Calculated properties

C16H12N8Te2 (P-1, No. 2) by DFT (LDA) (remark: doubtful: it includes the strain energy of another functional's geometry) → E_f 0.07 eV atom⁻¹
TiIn7 (Fm-3m) by DFT (PBEsol) → E_f 0.04 eV atom⁻¹
Co2NiAl2 (R3m) by DFT (LDA) (remark: doubtful: it includes the strain energy of another functional's geometry) → E_f -0.36 eV atom⁻¹
SnTaS4 (P-6m2, No. 187) by r²SCAN+D3(BJ) → E_f -0.72 eV atom⁻¹
MoTaCr2C4 (Pmm2, No. 25) by DFT (PBEsol) → E_f -0.11 eV atom⁻¹
Cu3AlTe4 (I-42m) by BEEF-vdW (remark: doubtful: it includes the strain energy of another functional's geometry) → E_f -0.18 eV atom⁻¹
SnWCa4O8 (P4/mmm, No. 123) by DFT (r2SCAN) → E_f -2.63 eV atom⁻¹
Cu4Au3Rh (I4/mmm, No. 139) by DFT (r2SCAN) → E_f -0.03 eV atom⁻¹
Bi2SnPb9 (P4/mmm, No. 123) by DFT (PBEsol) → E_f -0.01 eV atom⁻¹
Ta4ZnTlC2 (P-6m2) by RPA@r²SCAN → E_f -0.38 eV atom⁻¹
ZnGeSe (P3m1, No. 156) by r²SCAN+SOC → E_f -0.01 eV atom⁻¹
Mg2Cd2ZnS5 (P1), P1 order with 55% unlike pairs by hybrid DFT (HSE06) → E_f -1.10 eV atom⁻¹
vanadium monoarsenide (I41md, No. 109) by SevenNet-0 (machine-learned potential) → E_f -0.37 eV atom⁻¹
Ni2Ag7 (I4/mmm, No. 139) by PET-OMat-S (machine-learned potential) → E_f 0.12 eV atom⁻¹
RuFe2Cr (I4/mmm, No. 139) by DFT (LDA) (remark: doubtful: it includes the strain energy of another functional's geometry) → E_f 0.02 eV atom⁻¹
AlGaCu2Se4 (Aem2, No. 39) by rev-vdW-DF2 (remark: doubtful: it includes the strain energy of another functional's geometry) → E_f -0.51 eV atom⁻¹
SnGe2SSe5 (Cm, No. 8) by r²SCAN+D3(BJ) → E_f -0.27 eV atom⁻¹
In3Cu2Y3 (P-62m, No. 189) by optPBE-vdW (remark: doubtful: it includes the strain energy of another functional's geometry) → E_f -0.41 eV atom⁻¹
Ba5SSe4 (Immm, No. 71) by DFT (LDA) (remark: doubtful: it includes the strain energy of another functional's geometry) → E_f -2.08 eV atom⁻¹
MnMg6As2 (P-62c, No. 190) by DFT (r2SCAN) (remark: not the ground state) → E_f -0.19 eV atom⁻¹
AlInSi2S6 (P312) by DFT (LDA) → E_f -0.80 eV atom⁻¹
Sn3Zn3S4Se2 (C2/m, No. 12) by hybrid DFT (HSE06) (remark: doubtful: it includes the strain energy of another functional's geometry) → E_f -0.41 eV atom⁻¹
InCu2Ni2Sb (P-6m2, No. 187) by PET-OMat-S (machine-learned potential) → E_f -0.01 eV atom⁻¹
GaInAg2Te4 (I-42m, No. 121) by DFT (PBEsol) → E_f -0.21 eV atom⁻¹
Mn3VTa2 (P63/mmc, No. 194) by DFT (r2SCAN) (remark: doubtful) → E_f -0.12 eV atom⁻¹
C10H18Br2N4Te2Sn (P-1, No. 2) by rVV10 → E_f -0.15 eV atom⁻¹
Ir5Ni2Ge4 (P3m1) by DFT (r2SCAN) → E_f -0.12 eV atom⁻¹
Al2GaInAg4S8 (Amm2, No. 38) by DFT (r2SCAN) → E_f -0.73 eV atom⁻¹
PbCd3Se4 (Pm-3m, No. 221) by rSCAN (remark: doubtful: it includes the strain energy of another functional's geometry) → E_f -0.60 eV atom⁻¹
RhLuNaSb (P-43m, No. 215) by hybrid DFT (HSE06) (remark: doubtful: it includes the strain energy of another functional's geometry) → E_f -0.60 eV atom⁻¹
Zn4MgSe2Te3 (R3m, No. 160) by rMS-RPBEl (remark: doubtful: it includes the strain energy of another functional's geometry) → E_f -0.56 eV atom⁻¹
In6NP4As (P3m1, No. 156) by SevenNet-l3i5 (machine-learned potential) → E_f -0.09 eV atom⁻¹